Calculated properties

crystal	space group	case	theory	result
ordered AlAs0.4Sb0.6	Cm, no. 8	neutral vacancy on the aluminum sublattice (V_Al) (site 2 of 5), 70-atom simulation cell	hybrid DFT (HSE06)	calculated widest gap near the Fermi level 1.470 eV; calculated gap between filled and empty levels 0.000 eV
ordered Hg0.25Zn0.75Se0.75Te0.25	Pm, no. 6	sulfur on the selenium site (S_Se) (next to 1 Hg and 3 Zn), 8.33% S substitution	TASK	calculated widest gap near the Fermi level 1.264 eV; calculated gap between filled and empty levels 1.264 eV
CaMg2Ti2O7	Imm2, no. 44	-	PBE0	calculated widest gap near the Fermi level 4.732 eV; calculated gap between filled and empty levels 4.732 eV
Na5CuO2Te	P4/mmm, no. 123	iodine on the tellurium site (I_Te), site fraction 1/4	hybrid DFT (HSE06)	calculated widest gap near the Fermi level 2.003 eV; calculated gap between filled and empty levels 0.000 eV; net spin moment of the cell 1 μB; largest spin moment on one atom 0.031 μB